Computed values

[DFT-LDA] orthorhombic AlFeSi₂ (Cmcm), +4.5% strain applied along the [001] axis: density of states within about 0.2 eV of the Fermi level = 0.390 states/eV per atom
[HSE] hexagonal InNaSbH (P6₃mc), using the NaInAsH cell parameters: mean distance to the nearest neighbour = 2.200 Å, mean distance from the Sb site to its 3 nearest neighbours = 2.722 Å
[HSE] α-SnSe, applied [100]–[010] shear of +1.2%: onset of strong absorption (10 per μm) = 1.778 eV, reflectance at 589 nm = 46.08 %, refractive index at 589 nm = 4.981, extinction coefficient at 589 nm = 1.086, refractive index at 193 nm = 1.220, extinction coefficient at 193 nm = 2.480; vs experimental value: unstrained SnSe (Pnma): refractive index = 3.595 (long-wavelength limit, n infinity)
[HSE06+D3] orthorhombic N (Cmcm) (remark: doubtful): hole mass (harmonic mean over directions) = 5.603 m_e
[r²SCAN] Ga3TiSn2N2 (P3m1): energy of formation = -0.19 eV/atom
[DFT-LDA] tetragonal Ni₂NpGe₂ (P4/mmm), +1% strain applied along the [001] axis: net moment = 0.00 μB/atom
[HSE12] orthorhombic Mo₂Zr₃HfSi₄ (Amm2), +1% equibiaxial strain in (001): density of states within about 0.2 eV of the Fermi level = 0.248 states/eV per atom, energy relative to the unstrained cell = 3.787 meV/atom, mean in-plane stress, positive in tension = 3.493 GPa
[HSE] RuCu3Al3 (R3m): energy of formation = -0.19 eV/atom
[GGA-PBEsol] In2Si2O7 (C2/m): static permittivity = 9.4
[r²SCAN] cubic Ir₃Ru (Pm-3m): volume = 14.1 Å³/atom
[sX-LDA] tetragonal PbCdRb₂Te₄ (P4/nbm): computed band gap = 0.31 eV
[MACE-MPA-0 (machine-learned potential)] rhombohedral Pb₇CdTe₈ (R3m): volume = 45.7 Å³/atom